DFT results

An ordered monolayer of the alcohol C8H18O (R-OH → RO* + ½ H2, R = octyl) on bare (111)-oriented aluminum surface (molecular coverage 4.15 nm⁻², 2 per periodic cell) was studied in BEEF-vdW on rev-vdW-DF2 geometries (remark: not checked against measurements; a thicker slab binds a little more weakly), where its reaction energy per molecule (from the uncoated surface and the gas, negative if favourable) equals -1.35 eV.
Within BEEF-vdW on rev-vdW-DF2 geometries, an ordered monolayer of the alkyne C8H6 (R-C≡CH → RCC* + ½ H2, R = phenyl) on bare NiAl(110) (4.33 molecules per nm², 2 per cell) (remark: not checked against measurements) is found to have a reaction energy per molecule (from the uncoated surface and the gas, negative if favourable) of -0.92 eV and a work function of the uncoated surface of 4.90 eV.
Within BEEF-vdW on rev-vdW-DF2 geometries, an ordered monolayer of the thiol C11H24S (R-SH → RS* + ½ H2, R = undecyl) on bare Rh(111) (4.6 molecules per nm², 2 per cell) (remark: not checked against measurements) is found to have a reaction energy per molecule (from the uncoated surface and the gas, negative if favourable) of -2.18 eV and a work function of the uncoated surface of 5.36 eV.
Within BEEF-vdW on rev-vdW-DF2 geometries, an ordered monolayer of the amine C10H6F17N (R-NH2 → RNH2*, R = 1H,1H,2H,2H-perfluorodecyl) on bare (111)-oriented iridium surface (molecular coverage 3.14 nm⁻², 2 per periodic cell) (remark: not checked against measurements; a thicker slab probably binds a little more strongly) is found to have a reaction energy per molecule (from the uncoated surface and the gas, negative if favourable) of -1.65 eV.